Simulation summary

Bi2Sb2TeSe5, sheet by HSE06 (remark: doubtful: it includes the strain energy of another functional's geometry) => energy of mixing from BiSbTe3 and BiSbSe3 as such sheets 20.96 meV/atom
Bi2Sb2Te3Se3, sheet by HSE06 (remark: doubtful: it includes the strain energy of another functional's geometry) => energy of mixing from BiSbTe3 and BiSbSe3 as such sheets 17.07 meV/atom
Bi2Sb2Te5Se, sheet by PET-OMat-S (machine-learned potential) => energy of mixing from BiSbTe3 and BiSbSe3 as such sheets 12.46 meV/atom